Computed values

With rev-vdW-DF2, we obtain for Al(C2H5)2I adsorbed on Al-terminated θ-CuAl2(001) (remark: this method missed its lab check on binding energies) a harmonic free energy of adsorption at 10 Pa (200 °C) of -0.20 eV, a harmonic free energy of adsorption at 10 Pa (300 °C) of 0.08 eV and a harmonic free energy of adsorption at 10 Pa (400 °C) of 0.35 eV. Calculations on HCOOH adsorbed on Ir(211) with optB88-vdW//rev-vdW-DF2 (remark: the same calculation in rev-vdW-DF2 missed its lab check on binding energies) yield a harmonic free energy of adsorption at 10 Pa (200 °C) of 0.09 eV, a harmonic free energy of adsorption at 10 Pa (300 °C) of 0.33 eV and a harmonic free energy of adsorption at 10 Pa (400 °C) of 0.58 eV. With optB88-vdW//rev-vdW-DF2, we obtain for EtCpH on Ru(0001) (EtCpH: 1-ethylcyclopentadiene) (remark: the same calculation in rev-vdW-DF2 missed its lab check on binding energies) a harmonic free energy of adsorption at 10 Pa (200 °C) of -0.93 eV, a harmonic free energy of adsorption at 10 Pa (300 °C) of -0.64 eV and a harmonic free energy of adsorption at 10 Pa (400 °C) of -0.34 eV. Calculations on SiI3OCH(CH3)2 on the Si-terminated C49-TiSi2(021) surface (a < c < b) with optB88-vdW//rev-vdW-DF2 (remark: the same calculation in rev-vdW-DF2 missed its lab check on binding energies) yield a harmonic free energy of adsorption at 10 Pa (200 °C) of 0.49 eV, a harmonic free energy of adsorption at 10 Pa (300 °C) of 0.77 eV and a harmonic free energy of adsorption at 10 Pa (400 °C) of 1.05 eV. Calculations on N/Ti-terminated TiN(100) with adsorbed CH3C(CH3)NH with r2SCAN+rVV10//rev-vdW-DF2 (remark: the same calculation in rev-vdW-DF2 missed its lab check on binding energies) yield a harmonic free energy of adsorption at 10 Pa (200 °C) of 0.13 eV, a harmonic free energy of adsorption at 10 Pa (300 °C) of 0.38 eV and a harmonic free energy of adsorption at 10 Pa (400 °C) of 0.63 eV. With optB88-vdW//rev-vdW-DF2, we obtain for C2H4 adsorbed on N-terminated ε-TaN(10-11) (remark: the same calculation in rev-vdW-DF2 missed its lab check on binding energies) a harmonic free energy of adsorption at 10 Pa (200 °C) of -0.84 eV, a harmonic free energy of adsorption at 10 Pa (300 °C) of -0.59 eV and a harmonic free energy of adsorption at 10 Pa (400 °C) of -0.35 eV. Calculations on BF3 adsorbed on Mo(321) with optB88-vdW//rev-vdW-DF2 (remark: the same calculation in rev-vdW-DF2 missed its lab check on binding energies) yield a harmonic free energy of adsorption at 10 Pa (200 °C) of 0.39 eV, a harmonic free energy of adsorption at 10 Pa (300 °C) of 0.62 eV and a harmonic free energy of adsorption at 10 Pa (400 °C) of 0.86 eV. With r2SCAN+rVV10//rev-vdW-DF2, we obtain for Ta(N(CH3)2)5 adsorbed on a (10-12)-oriented, silicon-terminated TaSi2 substrate (remark: the same calculation in rev-vdW-DF2 missed its lab check on binding energies) a harmonic free energy of adsorption at 10 Pa (200 °C) of 0.43 eV, a harmonic free energy of adsorption at 10 Pa (300 °C) of 0.72 eV and a harmonic free energy of adsorption at 10 Pa (400 °C) of 1.01 eV.